{"formula": "Zr4AlC2Sb", "sg": "P-6m2", "case": "neutral C vacancy, 32-atom cell, from the pure elements", "xc": "DFT-r2SCAN", "E_form [eV]": 3.20}
{"formula": "Sc₄Al₃N₇", "sg": "Cm", "case": "neutral nitrogen vacancy (site 3 of 7), 42-site supercell, all Δμ = 0 relative to the elemental phases", "xc": "DFT-r2SCAN", "E_form [eV]": 4.01}
{"formula": "Ag₈P", "sg": "I4/mmm", "case": "neutral hydrogen in an interstitial position, 27-atom host supercell, Ag-rich regime", "xc": "DFT-HSE06", "remark": "doubtful: it includes the strain energy of another functional's geometry", "E_form [eV]": 0.73}
{"formula": "Hf₃C₂N", "sg": "P-3m1", "case": "neutral antisite nitrogen on the carbon sublattice, 54-site supercell, all Δμ = 0 relative to the elemental phases", "xc": "DFT-PBEsol", "E_form [eV]": -1.83}
{"formula": "In₃Ga₂N₅", "sg": "Imm2", "case": "neutral indium vacancy (site 1 of 2), 30-site supercell, all Δμ = 0 relative to the elemental phases", "xc": "DFT-HSE06", "E_form [eV]": 6.14}
{"formula": "Sc₄PtIn₃", "sg": "P4/mmm", "case": "neutral antisite indium on the platinum sublattice, 32-site supercell, all Δμ = 0 relative to the elemental phases", "xc": "r2SCAN+SOC", "remark": "doubtful: it includes the strain energy of another functional's geometry", "E_form [eV]": 1.89}
{"formula": "Cu₆Zn₆In", "sg": "C2/m", "case": "neutral zinc vacancy (site 3 of 3), 26-site supercell, all Δμ = 0 relative to the elemental phases", "xc": "DFT-HSE06", "remark": "doubtful: it includes the strain energy of another functional's geometry", "E_form [eV]": 0.92}
{"formula": "Ti₄Fe₃Pd", "sg": "P4/mmm", "case": "neutral iron vacancy (site 1 of 3), 32-site supercell, all Δμ = 0 relative to the elemental phases", "xc": "DFT-r2SCAN", "remark": "doubtful", "E_form [eV]": 1.61}
{"formula": "Mg₂Ir₅AlB₂", "sg": "P4/mbm", "case": "neutral iridium vacancy (14-fold site), 40-site supercell, all Δμ = 0 relative to the elemental phases", "xc": "DFT (LDA)", "remark": "doubtful: it includes the strain energy of another functional's geometry", "E_form [eV]": 2.13}
{"formula": "NiCu₇Zn₄", "sg": "P-1", "case": "neutral copper vacancy (next to 6 Cu and 6 Zn), 24-site supercell, all Δμ = 0 relative to the elemental phases", "xc": "DFT-PBEsol", "E_form [eV]": 0.84}
{"formula": "PtPd3Ni4Si8", "sg": "Pm", "case": "neutral Pd vacancy (site 1 of 3), 32-atom cell, from the pure elements", "xc": "DFT-r2SCAN", "E_form [eV]": 2.43}
{"formula": "AgAu3Sn", "sg": "C2/c", "case": "neutral Sn vacancy, 30-atom cell, from the pure elements", "xc": "DFT-r2SCAN", "remark": "doubtful: this method may have relaxed the cell to another structure than the given one", "E_form [eV]": 0.77}
{"formula": "CaSc₂Cu₉", "sg": "C2/m", "case": "neutral scandium vacancy, 36-site supercell, all Δμ = 0 relative to the elemental phases", "xc": "DFT-PBEsol", "E_form [eV]": 1.99}
{"formula": "Hf₃TiN₂", "sg": "Amm2", "case": "neutral nitrogen vacancy (next to 4 Hf and 2 Ti), 24-site supercell, all Δμ = 0 relative to the elemental phases", "xc": "DFT-r2SCAN", "E_form [eV]": 4.29}
{"formula": "Al₆PAs₅", "sg": "P-4m2", "case": "neutral arsenic vacancy (site 1 of 3), 48-site supercell, all Δμ = 0 relative to the elemental phases", "xc": "PBEsol+D3", "remark": "doubtful: it includes the strain energy of another functional's geometry", "E_form [eV]": 4.12}
{"formula": "Sc₂CuGa₂", "sg": "P4/mbm", "case": "neutral gallium vacancy, 30-site supercell, all Δμ = 0 relative to the elemental phases", "xc": "PET-MAD-S 1.6 (machine-learned potential)", "E_form [eV]": 2.01}
{"formula": "WMo₂S₅Te", "sg": "P3m1", "case": "neutral antisite tungsten on the tellurium sublattice, 36-site supercell, all Δμ = 0 relative to the elemental phases", "xc": "DFT-HSE06", "remark": "doubtful: it includes the strain energy of another functional's geometry", "E_form [eV]": 4.70}
{"formula": "Y₅CN₄", "sg": "R-3m", "case": "neutral yttrium vacancy (site 1 of 3), 30-site supercell, all Δμ = 0 relative to the elemental phases", "xc": "DFT-PBEsol", "E_form [eV]": 8.58}
{"formula": "Hf₂SnS₅Se", "case": "neutral hafnium vacancy (next to 6 S) in a sheet, 27-site supercell, all Δμ = 0 relative to the elemental phases", "xc": "r2SCAN+SOC", "remark": "doubtful: it includes the strain energy of another functional's geometry", "E_form [eV]": 7.58}
{"formula": "BaPtPd₂Ga₄", "sg": "R-3m", "case": "neutral antisite palladium on the gallium sublattice (4-fold site), 32-site supercell, all Δμ = 0 relative to the elemental phases", "xc": "SG4", "remark": "doubtful: it includes the strain energy of another functional's geometry", "E_form [eV]": 0.58}
{"formula": "CsRbAgSb", "sg": "P2₁/m", "case": "neutral interstitial silver, 32-site supercell, all Δμ = 0 relative to the elemental phases", "xc": "MACE-MPA-0+D3(BJ) (machine-learned potential)", "remark": "doubtful: the cell, or its vacuum, may be too small for this result", "E_form [eV]": 1.39}
{"formula": "ZrTa₄C₅", "sg": "I4/mmm", "case": "neutral tantalum vacancy (site 1 of 2), 50-site supercell, all Δμ = 0 relative to the elemental phases", "xc": "DFT-r2SCAN", "E_form [eV]": 4.23}
{"formula": "ScMnAlS₄", "sg": "Imma", "case": "neutral antisite scandium on the manganese sublattice, 28-site supercell, all Δμ = 0 relative to the elemental phases", "xc": "MACE-MPA-0 (machine-learned potential)", "E_form [eV]": -2.88}
{"formula": "Ge₃Si", "sg": "Cmcm", "case": "neutral copper in an interstitial position, 32-atom host supercell, Ge-rich regime", "xc": "LAK", "remark": "doubtful: it includes the strain energy of another functional's geometry", "E_form [eV]": 2.30}
{"formula": "Ta₃MoSi₂", "sg": "Fmm2", "case": "neutral tantalum vacancy (next to 3 Mo, 4 Si and 8 Ta), 36-site supercell, all Δμ = 0 relative to the elemental phases", "xc": "BEEF-vdW", "remark": "doubtful: it includes the strain energy of another functional's geometry", "E_form [eV]": 3.22}
{"formula": "Ga₈TeSe₅S₂", "sg": "P3m1", "case": "neutral interstitial selenium, 48-site supercell, all Δμ = 0 relative to the elemental phases", "xc": "PET-OMAD-S+D3(BJ) (machine-learned potential)", "remark": "doubtful", "E_form [eV]": 0.97}
{"formula": "InGa2Al3P6", "sg": "P3m1", "case": "neutral Al-on-In antisite, 48-atom cell, from the pure elements", "xc": "DFT-PBEsol", "E_form [eV]": -0.98}
{"formula": "Ba₆S₅Te", "sg": "C2/m", "case": "neutral barium vacancy (site 2 of 2), 36-site supercell, all Δμ = 0 relative to the elemental phases", "xc": "PET-OMat-S (machine-learned potential)", "E_form [eV]": 5.80}
{"formula": "MgSe2", "sg": "R-3m", "case": "neutral Se-on-Mg antisite, 24-atom cell, Se-rich", "xc": "DFT-PBEsol", "remark": "doubtful: the cell's symmetry or starting geometry may have kept it from a lower structure", "E_form [eV]": 1.40}
{"formula": "NiCu2Al4", "sg": "I4/mmm", "case": "neutral Al-on-Ni antisite, 28-atom cell, from the pure elements", "xc": "OFR2", "remark": "doubtful: it includes the strain energy of another functional's geometry", "E_form [eV]": 2.31}
{"formula": "Mg₃In", "sg": "P6₃/mmc", "case": "neutral magnesium vacancy, 24-atom host supercell, In-rich regime", "xc": "DFT-r2SCAN", "E_form [eV]": 0.41}
{"formula": "Rh₅PdSe₈", "sg": "I-4m2", "case": "neutral antisite selenium on the rhodium sublattice (6-fold site), 28-site supercell, all Δμ = 0 relative to the elemental phases", "xc": "OFR2", "remark": "doubtful: it includes the strain energy of another functional's geometry", "E_form [eV]": 1.74}